Calculated properties

formula; case; functional; remark; result
polar orthorhombic (Pca21) ZrO2 with Mg on 6.25% of the cation sites and compensating vacancies on 3.12% of the O sites; stress-free, one quasi-random Zr30Mg2O62 cell, uniform polarization reversal with oxygen crossing the cation planes, through Pbcm; GGA-PBEsol; not checked against measurements; "polarization switching barrier 134.5 meV per formula unit; energy difference between the reversed and initial states at fixed dopant positions 19.8 meV per formula unit; Ps along c (ΔP/2) 71.3 μC/cm2"
orthorhombic Pca2_1 Hf0.5Zr0.5O2 with Al and Ga on 3.12% and 3.12% of the cation sites and compensating V_O on 1.56% of the O sites; 0 GPa, one Hf15Zr15AlGaO63 quasirandom supercell, lowest of the unconstrained ferroelectric switching paths found, 32 formula units; r²SCAN; not checked against measurements; polarization switching barrier 29.0 meV per formula unit
polar orthorhombic Hf0.5Zr0.5O2 (space group Pca2_1) with 3.12% of the cations replaced by Gd and 1.56% of the anions replaced by F; zero stress, single Zr16Hf15GdO63F SQS, homogeneous polarization switching via Pbcm, O ions crossing the cation planes; r²SCAN; not checked against measurements; "polarization switching barrier 156.0 meV per formula unit; energy difference between the reversed and initial states at fixed dopant positions 0.5 meV per formula unit; Ps along c (ΔP/2) 67.5 μC/cm2"
Be/Hf co-substituted wurtzite AlN with cation-site fractions of 16.7% Be and 16.7% Hf; 0 GPa, one Al32Be8Hf8N48 quasirandom supercell, lowest of the unconstrained ferroelectric switching paths found, 48 formula units; r²SCAN; not checked against measurements; polarization switching barrier 39.0 meV per formula unit
polar orthorhombic (Pca21) Hf0.5Zr0.5O2 with Mg on 3.12% of the cation sites and compensating vacancies on 1.56% of the O sites; (001) film at -2% biaxial strain, one quasi-random Zr16Hf15MgO63 cell, uniform polarization reversal through the tetragonal structure; LDA; not checked against measurements; "polarization switching barrier 42.1 meV per formula unit; energy difference between the reversed and initial states at fixed dopant positions 11.9 meV per formula unit; Ps along c (ΔP/2) 56.8 μC/cm2"
polar orthorhombic (Pca21) HfO2 with Te on 3.12% of the cation sites; stress-free, one quasi-random Hf31TeO64 cell, uniform polarization reversal with the polar and spacer layers swapping roles; HSE06 on r²SCAN+rVV10 geometries; "not checked against measurements; may be too low, as this method's own top may lie elsewhere"; polarization switching barrier 43.9 meV per formula unit
Sr/Ti co-substituted wurtzite GaN with cation-site fractions of 8.33% Sr and 8.33% Ti; fully relaxed, one Ga40Sr4Ti4N48 SQS, uniform switching through the layered hexagonal (P6_3/mmc) structure; r²SCAN; not checked against measurements; "polarization switching barrier 402.7 meV per formula unit; energy difference between the reversed and initial states at fixed dopant positions 13.8 meV per formula unit; Ps along c (ΔP/2) 126.4 μC/cm2"
wurtzite AlN with In on 33.3% of the cation sites; (0001) film at +2% biaxial strain, one quasi-random Al32In16N48 cell, uniform polarization reversal through the layered hexagonal structure; GGA-PBEsol; not checked against measurements; "polarization switching barrier 367.4 meV per formula unit; energy difference between the reversed and initial states at fixed dopant positions -0.2 meV per formula unit; Ps along c (ΔP/2) 116.6 μC/cm2"
polar orthorhombic (Pca21) ZrO2 with Ba on 3.12% of the cation sites and compensating vacancies on 1.56% of the O sites; (111) film at -2% biaxial strain, one quasi-random Zr31BaO63 cell, lowest unconstrained path found for polarization reversal in 32 formula units; LDA; not checked against measurements; polarization switching barrier 26.7 meV per formula unit
polar orthorhombic (Pca21) ZrO2 with Al on 3.12% of the cation sites and F on 1.56% of the anion sites; stress-free, one quasi-random Zr31AlO63F cell, lowest unconstrained path found for polarization reversal in 32 formula units; r²SCAN; not checked against measurements; polarization switching barrier 30.8 meV per formula unit
wurtzite GaN doped with 50% Y on the cation sites; 0 GPa, one Ga24Y24N48 quasirandom supercell, lowest of the unconstrained ferroelectric switching paths found, 48 formula units; r²SCAN; not checked against measurements; polarization switching barrier 37.6 meV per formula unit
wurtzite ZnO with In on 4.17% of the cation sites and compensating vacancies on 2.08% of the cation sites; stress-free, one quasi-random Zn45In2O48 cell, uniform polarization reversal through the layered hexagonal structure; GGA-PBEsol; not checked against measurements; "polarization switching barrier 98.3 meV per formula unit; energy difference between the reversed and initial states at fixed dopant positions -1.0 meV per formula unit; Ps along c (ΔP/2) 82.9 μC/cm2"